GGA-PBEsol predicts that a nanosheet of 1T-niobium disulfide (3-layer) has a theoretical band gap of 0.0 eV. Measurements on bulk NbS2 (2H, P63/mmc) find a band gap of 0 eV (a metal, no gap).
PBE+D3(BJ) gives SnPtSSe3 (P3m1) a lattice constant a of 7.543 Å and a lattice constant c of 10.67 Å.
GGA-PBEsol predicts that a nanosheet of CdCl2-type manganese(II) chloride (3-layer) (remark: not the ground state) has an electron affinity of 4.4 eV.
PET-OMat-S (machine-learned potential) gives As<sub>Sb</sub> in antimony pentoxide (C2/c) (1-in-8 replacement) a substitution energy of 1.3 eV.
LAK gives a nanosheet of boron nitride (Fmm2) (1-layer) an electron affinity of 1.0 eV. Measurements on BN (cubic, F-43m) find an electron affinity of -0.3 eV.
LDA predicts that the (100) face of titanium monoselenide (Pnma) (d<sub>slab</sub> = 6.4 Å) has a work function of 4.9 eV.
GGA-PBEsol gives neutral Vac<sub>B</sub> in yttrium hexaboride (Pm-3m) (calculated in a cell of 28 atoms) a mean outward shift of the defect site's first shell of neighbours of -0.081 Å and a largest shift of a host atom of 0.105 Å.
LDA predicts that Mo3ReS5Te2Se (Pm) has a volume of 19 Å³/atom.
GGA-PBEsol gives In4P3Sb (I-42m) a formation energy of -0.1 eV/atom.
r²SCAN predicts that neutral Nb<sub>Ti</sub> (next to 12 Co, 2 Nb and 2 Ti) in Ti<sub>2</sub>NbCo<sub>8</sub>Al (Pmm2) (calculated in a cell of 24 atoms) (remark: doubtful) has a density of states within about 0.4 eV of the Fermi level of 0.988 states/eV per atom, a spin polarisation near the Fermi level of -22.32 %, a net spin moment of the cell of 18.33 μB and a largest spin moment on one atom of 1.429 μB.
GGA-PBEsol gives neutral Vac<sub>Ge</sub> (site 1 of 3) in Si<sub>4</sub>Ge<sub>3</sub>Sn (Pm) ((100) biaxial strain ε = +0.75% (indexed on the ordered crystal's axes), 32 atoms per cell) a theoretical gap between filled and empty levels of 0.000 eV.
HSE06@PBE gives Ge2STe (Cm) a theoretical band gap of 0.8 eV.
WC gives the (111) face of Cu<sub>3</sub>Pt (Pm-3m) (d<sub>slab</sub> = 4.2 Å) (remark: doubtful: it includes the strain energy of another functional's geometry) a surface energy of 1.7 J/m2.
r2SCANh gives neutral Vac<sub>Zn</sub> in CdZnO<sub>2</sub> (Cm) ((10-10) biaxial strain ε = +3% (indexed on the ordered crystal's axes), 36 atoms per cell) a net spin moment of the cell of 2 μB and a largest spin moment on one atom of 0.391 μB.
bond-order (force field) gives Cd<sub>2</sub>ZnTe<sub>3</sub> (Cmc2<sub>1</sub>) a bulk modulus of 43 GPa.
PBE+D3(BJ) predicts that Nb<sub>2</sub>Se<sub>3</sub>SBr<sub>4</sub> (Cm) has a bulk modulus of 27 GPa.